Calculated properties

- Si–N bond cleavage in Si(CH3)3-NHSiH3 (a cluster model of SiCN) by F⁻ in aqueous solution, 3 extra explicit H2O, [etchant] = 1 M, direct route, no adduct: ωB97M-V/C-PCM//B3LYP-D4 (remark: this method missed its lab check; ωB97M-V's Si-N barriers are far below those from measured etch rates) Δ‡G at 25 °C (greatest increase from the reactants or any preceding local minimum) 112.2 kJ mol⁻¹, log10 of the pseudo-first-order Eyring rate constant per bond in s⁻¹ at 25 °C and 1 mol/L etchant -6.9
- reaction in which HO2⁻ in water oxidizes the silicon–silicon bond of the Si model cluster SiH(SiH3)F-SiH3, 1 M etchant, 3 extra explicit solvent waters, competing path to the lowest found, oxidation in multiple steps: r2SCAN-D4/SMD//B3LYP-D4 (remark: this method missed its lab check; rough, as a constrained structure stands in for a saddle) Δ‡G at 25 °C (greatest increase from the reactants or any preceding local minimum) 42.8 kJ mol⁻¹
- oxidation of Si(GeH3)2(OH)–GeH3 (SiGe model cluster) at the Si–Ge bond by CH3COOOH(aq), 3 more waters included explicitly, 1 mol dm⁻³ etchant, oxidation proceeds stepwise: PBE0-D3(BJ)/SMD//B3LYP-D4 (remark: this method missed its lab check; ωB97M-V's barriers for Ge and SiGe are far above those from measured etch rates) Δ‡G at 25 °C (greatest increase from the reactants or any preceding local minimum) 78.7 kJ mol⁻¹, log10 of the pseudo-first-order Eyring rate constant per bond in s⁻¹ at 25 °C and 1 mol/L etchant -1.0
- the aqueous cleavage of the Si-O bond of SiF2-O in the ring SiF2O(SiH2O)3 (a cluster model of SiO2) by HF with H3O⁺, 3 further explicit waters, etchant at 1 mol/L, its parts already together, associative path: ωB97M-V/SMD//B3LYP-D4 (remark: this method missed its lab check) Δ‡G at 25 °C (greatest increase from the reactants or any preceding local minimum) 53.0 kJ mol⁻¹, base-10 logarithm of the per-bond Eyring rate in s⁻¹ at 25 °C and a pre-associated etchant concentration of 1 mol L⁻¹ 3.5
- aqueous silicon nitride etch step in which water breaks the Si-N bond of the model cluster Si(NHSiH3)2(OH)-NHSiH3 with the help of F⁻, plus 3 explicit H2O, etchant conc. 1 M, proceeding associatively: ωB97M-V/C-PCM//B3LYP-D4 (remark: this method missed its lab check; ωB97M-V's Si-N barriers are far below those from measured etch rates) Δ‡G at 25 °C (greatest increase from the reactants or any preceding local minimum) 93.2 kJ mol⁻¹, log10 of the pseudo-first-order Eyring rate constant per bond in s⁻¹ at 25 °C and 1 mol/L etchant -3.5
- H3PO4-induced Si–O bond rupture in aqueous solution for the borosilicate glass model SiF3-OB(OH)2, plus 3 explicit H2O, etchant conc. 1 M, proceeding associatively: ωB97M-V/SMD//B3LYP-D4 (remark: this method missed its lab check; rough, as its top isn't a saddle) Δ‡G at 25 °C (greatest increase from the reactants or any preceding local minimum) 27.8 kJ mol⁻¹, log10 of the pseudo-first-order Eyring rate constant per bond in s⁻¹ at 25 °C and 1 mol/L etchant 7.9
- hydrolytic cleavage of the germanium–oxygen bond of the GeO2 model compound Ge(OH)3-OGeH3 by H2O in an aqueous medium, neat H₂O, associative path, 3 added explicit H₂O: LC-ωPBE-D3(BJ)/SMD//B3LYP-D4 (remark: this method missed its lab check) Δ‡G at 25 °C (greatest increase from the reactants or any preceding local minimum) 67.6 kJ mol⁻¹, log10(k_Eyring/s⁻¹) per bond at 25 °C in pure water 0.9
- aqueous cleavage of the B-N bond of B(NH2)(OH)-NHB(NH2)2 (a cluster model of boron nitride) by HF with H3O⁺, with 3 extra water molecules treated explicitly, 1 mol L⁻¹ preassembled etchant, via an associative pathway: ωB97M-V/C-PCM//B3LYP-D4 (remark: this method missed its lab check; probably overstates the barrier, as another protonated group would leave first; rough, as its top isn't a saddle) Δ‡G at 25 °C (greatest increase from the reactants or any preceding local minimum) 75.6 kJ mol⁻¹, base-10 logarithm of the per-bond Eyring rate in s⁻¹ at 25 °C and a pre-associated etchant concentration of 1 mol L⁻¹ -0.5